{"compound": "amorphous Ga2O3", "system": "Ga atom (neighbours O at 1.84, 1.86, 1.86 and 1.86 Å; nearest metal Ga at 3.08 Å; 4.13 Å from the defect) at an O vacancy holding one H (charge 0; as H on metal; the missing O was bonded to 3 Ga; nearest metals Ga at 1.7 Å, Ga at 1.9 Å, Ga at 2.1 Å, Ga at 2.8 Å and Ga at 3.1 Å)", "method": "r²SCAN", "remark": "a learned potential made the glass; this form is never the stable one in HSE06", "s-orbital spin population in the atom's PAW sphere [electrons]": 0.012, "l = 1 projected spin population in the atom's PAW augmentation sphere [electrons]": 0.008, "spin-up minus spin-down d occupation in the atom's PAW sphere [electrons]": 0.001}
{"compound": "a-InGaZnO (In:Ga:Zn = 2:3:1)", "system": "In atom (neighbours O at 2.10, 2.14, 2.14, 2.19, 2.24 and 2.47 Å; nearest metal Zn at 3.01 Å; 4.21 Å from the defect) at an O vacancy (charge +1; the missing O was bonded to 1 In, 1 Ga and 1 Zn; nearest metals In at 1.9 Å, Zn at 2.3 Å, Ga at 2.6 Å, In at 3.0 Å and In at 3.2 Å)", "method": "HSE06 on r2SCAN geometries", "remark": "a learned potential made the glass; this form is never the stable one in HSE06", "s-orbital spin population in the atom's PAW sphere [electrons]": 0.003, "l = 1 projected spin population in the atom's PAW augmentation sphere [electrons]": 0.000, "spin-up minus spin-down d occupation in the atom's PAW sphere [electrons]": 0.000}
{"compound": "amorphous Ga-Zn oxide (Ga:Zn = 1:2)", "system": "Zn atom (neighbours O at 1.90, 1.92 and 2.11 Å; nearest metal Zn at 2.74 Å; 1.64 Å from the defect) with the most spin in its sphere at an O vacancy (charge +1; the missing O was bonded to 1 Ga and 3 Zn; nearest metals Zn at 1.6 Å, Zn at 1.9 Å, Zn at 2.2 Å, Ga at 3.2 Å and Zn at 3.2 Å)", "method": "LAK on r2SCAN geometries", "remark": "a learned potential made the glass; this form is never the stable one in HSE06", "s-orbital spin population in the atom's PAW sphere [electrons]": 0.055, "l = 1 projected spin population in the atom's PAW augmentation sphere [electrons]": 0.054, "spin-up minus spin-down d occupation in the atom's PAW sphere [electrons]": 0.006}
{"compound": "a-InGaZnO (In:Ga:Zn = 1:2:1)", "system": "O atom (neighbours Ga at 1.85 Å (which has 4 O), In at 2.12 Å (6 O), In at 2.13 Å (3 O); 3.08 Å from the defect) at an O vacancy (charge +1; the missing O was bonded to 1 In and 2 Ga; nearest metals In at 1.7 Å, Ga at 2.0 Å, Ga at 2.0 Å, Ga at 3.6 Å and Ga at 3.8 Å)", "method": "LAK on r2SCAN geometries", "remark": "a learned potential made the glass; this form is never the stable one in HSE06", "s-orbital spin population in the atom's PAW sphere [electrons]": 0.004, "l = 1 projected spin population in the atom's PAW augmentation sphere [electrons]": 0.052}
{"compound": "amorphous indium gallium oxide with an atomic In:Ga ratio of 1:5", "system": "Ga atom (neighbours O at 1.86, 1.89 and 1.89 Å; nearest metal Ga at 2.80 Å; 1.6 Å from the defect) with the most spin in its sphere at an O vacancy (charge +1; the missing O was bonded to 3 Ga; nearest metals Ga at 1.6 Å, Ga at 1.8 Å, Ga at 2.1 Å, Ga at 3.2 Å and Ga at 3.9 Å)", "method": "r²SCAN", "remark": "a learned potential made the glass; this form is never the stable one in HSE06", "s-orbital spin population in the atom's PAW sphere [electrons]": 0.082, "l = 1 projected spin population in the atom's PAW augmentation sphere [electrons]": 0.097, "spin-up minus spin-down d occupation in the atom's PAW sphere [electrons]": 0.014}
{"compound": "low-density amorphous InGaZnO₄ (4.75 g/cm³)", "system": "O atom (neighbours Ga at 1.83 Å (which has 3 O), Ga at 1.85 Å (4 O), In at 2.46 Å (5 O); 2.86 Å from the defect) at an O vacancy (charge +1; the missing O was bonded to 2 In, 1 Ga and 1 Zn; nearest metals Ga at 2.1 Å, In at 2.1 Å, Zn at 2.6 Å, In at 2.6 Å and Zn at 3.5 Å)", "method": "HSE06 on r2SCAN geometries", "remark": "a learned potential made the glass; this form is never the stable one in HSE06", "s-orbital spin population in the atom's PAW sphere [electrons]": 0.008, "l = 1 projected spin population in the atom's PAW augmentation sphere [electrons]": 0.081}
{"compound": "amorphous In-Zn oxide (In:Zn = 5:1)", "system": "In atom (neighbours O at 2.12, 2.13, 2.13, 2.15 and 2.18 Å; nearest metal Zn at 2.98 Å; 4.74 Å from the defect) at an O vacancy (charge +1; the missing O was bonded to 1 In and 2 Zn; nearest metals In at 1.7 Å, Zn at 2.1 Å, Zn at 2.7 Å, In at 3.6 Å and In at 3.6 Å)", "method": "HSE06 on r2SCAN geometries", "remark": "a learned potential made the glass; this form is never the stable one in HSE06", "s-orbital spin population in the atom's PAW sphere [electrons]": 0.002, "l = 1 projected spin population in the atom's PAW augmentation sphere [electrons]": 0.002, "spin-up minus spin-down d occupation in the atom's PAW sphere [electrons]": 0.001}
{"compound": "a-InGaZnO (In:Ga:Zn = 2:1:2)", "system": "In atom (neighbours O at 2.10, 2.11, 2.17, 2.24 and 2.25 Å; nearest metal In at 3.10 Å; 3.14 Å from the defect) at an O vacancy (charge +1; the missing O was bonded to 2 Ga and 1 Zn; nearest metals Ga at 1.7 Å, Zn at 2.0 Å, Ga at 2.3 Å, Zn at 3.0 Å and In at 3.1 Å)", "method": "r²SCAN", "remark": "a learned potential made the glass; it may ionize in a larger cell; this form is never the stable one in HSE06", "s-orbital spin population in the atom's PAW sphere [electrons]": 0.003, "l = 1 projected spin population in the atom's PAW augmentation sphere [electrons]": 0.000, "spin-up minus spin-down d occupation in the atom's PAW sphere [electrons]": 0.000}
{"compound": "amorphous gallium zinc oxide with an atomic Ga:Zn ratio of 2:1", "system": "O atom (neighbours Ga at 1.83 Å (which has 3 O), Ga at 1.86 Å (4 O), Zn at 2.07 Å (4 O); 2.69 Å from the defect) at an O vacancy (charge +1; the missing O was bonded to 3 Ga; nearest metals Ga at 1.6 Å, Ga at 1.9 Å, Ga at 2.2 Å, Zn at 3.4 Å and Ga at 3.5 Å)", "method": "LAK on r2SCAN geometries", "remark": "a learned potential made the glass; this form is never the stable one in HSE06", "s-orbital spin population in the atom's PAW sphere [electrons]": 0.005, "l = 1 projected spin population in the atom's PAW augmentation sphere [electrons]": 0.078}
{"compound": "amorphous indium gallium oxide with an atomic In:Ga ratio of 1:1", "system": "In atom (neighbours O at 2.03, 2.07, 2.08 and 2.12 Å; nearest metal In at 3.25 Å; 2.13 Å from the defect) at an O vacancy (charge +1; the missing O was bonded to 3 In and 1 Ga; nearest metals In at 1.9 Å, In at 2.1 Å, Ga at 2.4 Å, In at 2.6 Å and In at 3.8 Å)", "method": "LAK on r2SCAN geometries", "remark": "a learned potential made the glass; this form is never the stable one in HSE06", "s-orbital spin population in the atom's PAW sphere [electrons]": 0.010, "l = 1 projected spin population in the atom's PAW augmentation sphere [electrons]": 0.011, "spin-up minus spin-down d occupation in the atom's PAW sphere [electrons]": 0.010}
{"compound": "amorphous In-Ga-Zn oxide (In:Ga:Zn = 1:1:2)", "system": "In atom (neighbours O at 2.04, 2.13, 2.15, 2.19 and 2.23 Å; H at 2.19 Å; nearest metal In at 3.06 Å; 2.19 Å from the defect) at interstitial H (charge 0; as H on metal; nearest metals Zn at 1.7 Å, In at 2.2 Å, Zn at 2.4 Å, Zn at 2.6 Å and Zn at 3.2 Å)", "method": "r²SCAN", "remark": "a learned potential made the glass; the structure isn't a minimum in HSE06; this form is never the stable one in HSE06", "s-orbital spin population in the atom's PAW sphere [electrons]": -0.005, "l = 1 projected spin population in the atom's PAW augmentation sphere [electrons]": -0.001, "spin-up minus spin-down d occupation in the atom's PAW sphere [electrons]": 0.007}
{"compound": "amorphous In-Ga-Zn oxide (In:Ga:Zn = 2:2:1)", "system": "Zn atom (neighbours O at 1.94, 1.97, 1.98 and 2.00 Å; nearest metal Zn at 2.94 Å; 2.9 Å from the defect) at interstitial H (charge 0; as H on metal; nearest metals Zn at 2.0 Å, Zn at 2.1 Å, Ga at 2.8 Å, Zn at 2.9 Å and Ga at 3.0 Å)", "method": "r²SCAN", "remark": "a learned potential made the glass; this form is never the stable one in HSE06", "s-orbital spin population in the atom's PAW sphere [electrons]": -0.001, "l = 1 projected spin population in the atom's PAW augmentation sphere [electrons]": -0.001, "spin-up minus spin-down d occupation in the atom's PAW sphere [electrons]": 0.000}